Simulation summary

formula; space group; system; method; remark; surface energy [J/m²]
ordered Cd0.6Hg0.4S0.2Te0.8 (11-20); R3m; 6.8 Å thin film; GGA-PBEsol; -; 0.24
FrK2NbO4 (100); I-42m; 16.2 Å thin film; LDA; doubtful: it includes the strain energy of another functional's geometry; 0.39
CuTa2O6; P-1; (100) surface, 3.6 Å film; r²SCAN+rVV10; "not the ground state; doubtful: it includes the strain energy of another functional's geometry"; 0.91
Sc6Rh5Ge (001); Immm; 6.8 Å thin film; r²SCAN; -; 1.64
MoGe2O6 (001); C2/c; 10.6 Å thin film; GGA-PBEsol; -; 0.41
CaMg2P2O8; P-3; (10-11) surface, 11.5 Å film; r²SCAN; -; 0.61
YSc2S3 (11-20); P-3m1; 5.6 Å thin film; LDA; doubtful: it includes the strain energy of another functional's geometry; 1.30
CsRbHCl; R3m; (11-20) surface, 6.8 Å film; GGA-PBEsol; -; 0.23
Sc4SbTe3 (100); I4/mmm; 5.8 Å thin film; r²SCAN+SOC; doubtful: it includes the strain energy of another functional's geometry; 0.33
BaAg2SnS2Se2; C2; (100) surface, 8.2 Å film; PET-OMat-S+D3(BJ) (machine-learned potential); -; 0.41
VPdS2 (11-20); P-6m2; 4.6 Å thin film; r²SCAN; -; 1.10
RhTeS2; R-3m; (11-20) surface, 7.1 Å film; GAM; doubtful: it includes the strain energy of another functional's geometry; 0.39
L12 Ni3Si (311); -; 4.2 Å thin film; r²SCAN; -; 2.37
FePt5Zn4 (110); P4/mmm; 4.0 Å thin film; HSE06; doubtful: it includes the strain energy of another functional's geometry; 1.74
CaP4 (010); P21/c; 10.3 Å thin film; r²SCAN+D3(BJ)-ATM; -; 0.94
Hf2V3Fe (10-10); P63/mmc; 13.3 Å thin film; r²SCAN; -; 2.53